Computed values

Calculations on a niobium substitutional on hafnium complexed with an oxygen monovacancy in monoclinic HfO$_2$ (charge -2, spin 1/2, on the O site with 4 Hf at a mean 2.20 Å, about C1 symmetry, nucleus: O with 3 Hf at 2.12 to 2.15 Å and 1 Nb at 2.26 Å, 2.26 Å from the atom with the most spin) with DD-PBE0 on HSE06 geometries yield an isotropic hyperfine parameter a for ¹⁷O of -2.00 MHz, an anisotropic ¹⁷O hyperfine coupling constant b (A∥ = a + 2b) of -3.85 MHz, an electric quadrupole interaction constant eQV_zz/h of O-17 of -0.75 MHz and a site spin magnetisation (Voronoi-cell integration) of 0.045 electrons.
With PBEsol on HSE06 geometries, we obtain for a technetium substitutional on aluminum in α-Al$_2$O$_3$ (R$\bar{3}$c) (charge +3, spin 1/2, about C1 symmetry, nucleus: O with 3 Al at 1.91 to 2.12 Å and 1 Tc at 1.95 Å, 1.95 Å from the atom with the most spin) an isotropic hyperfine parameter a for ¹⁷O of 1.31 MHz, an anisotropic ¹⁷O hyperfine coupling constant b (A∥ = a + 2b) of -5.00 MHz, an electric quadrupole interaction constant eQV_zz/h of O-17 of -2.45 MHz and a site spin magnetisation (Voronoi-cell integration) of 0.028 electrons.